crystal, case, method, spin polarization near E_F [%], largest local magnetic moment (spin contribution) [μ_B]
bcc Fe, "(111) face, 12.1 Å film", PBEsol, 18.36, 2.760